Computed values

| Formula | Symmetry | Case | Theory | Remark | Result | lab value |
|---|---|---|---|---|---|---|
| tetragonal zirconium niobium silicide (Zr2NbSi2) | #127 | neutral Nb-on-Zr antisite, 30-atom cell, chemical potentials of the pure elements | GGA-PBEsol | - | E_form 0.53 eV | - |
| monoclinic Cu2Sb2S5 | #12 | isolated sheet, number of layers: 2 | r²SCAN+D3(BJ)-ATM+SOC | - | E_vac − EF 5.97 eV | - |
| tetragonal Ag-Zn-Sn compound Ag2Zn2Sn | #127 | - | r²SCAN | - | near-Fermi-level density of states (DOS, window half-width ≈ 0.2 eV) 0.298 states/eV per atom | - |
| monoclinic barium scandium gold selenide (BaScAuSe3) | #11 | neutral Ba monovacancy, 24-atom cell, chemical potentials of the pure elements | LDA | doubtful: it includes the strain energy of another functional's geometry | E_form 5.24 eV | - |
| Sr3Au2Sn2 | C2/m | neutral Au-on-Sn antisite, 28-atom cell, from the pure elements | HSE | doubtful: it includes the strain energy of another functional's geometry | E_form 0.15 eV | - |
| monoclinic Sr-Ga-Al compound Sr3Ga3Al2 | #11 | neutral Sr interstitial, 32-atom cell, chemical potentials of the pure elements | r²SCAN+SOC | doubtful: it includes the strain energy of another functional's geometry | E_form 2.73 eV | - |
| OsSi2 | Cmce | Ru substituting for Os (site 2 of 2), 1 in 8 | DD-RSH-CAM | - | theoretical largest eigenvalue gap in the neighborhood of the Fermi level 1.109 eV; theoretical E_LUMO − E_HOMO 1.109 eV | undoped OsSi2 (Cmce): band gap 1.4 eV (approximate, from intrinsic conduction, high-temperature resistivity) |
| cubic Sc-Hf-Ir-Rh compound ScHfIrRh | #216 | Ni replacing Rh, 1 out of 8 | r²SCAN+rVV10 | - | near-Fermi-level density of states (DOS, window half-width ≈ 0.4 eV) 0.589 states/eV per atom | - |
| monoclinic strontium yttrium silver selenide (SrYAgSe3) | #12 | neutral Ag monovacancy, 36-atom cell, chemical potentials of the pure elements | HSE | doubtful: it includes the strain energy of another functional's geometry | E_form 1.10 eV | - |
| tetragonal Ca-Y-Ru compound CaY2Ru(110) slab | #123 | 4.8 Å slab | r²SCAN+rVV10 | - | near-Fermi-level density of states (DOS, window half-width ≈ 0.2 eV) 1.006 states/eV per atom | - |
| monoclinic RbC3O3 | #12 | neutral C monovacancy (site 2 of 2), 28-atom simulation cell | DSH | - | theoretical E_LUMO − E_HOMO 2.627 eV | - |
| tetragonal V-Rh compound V3Rh2(110) slab | #139 | 8.3 Å slab | HISS | doubtful: it includes the strain energy of another functional's geometry | specific surface energy 2.69 J m-2 | - |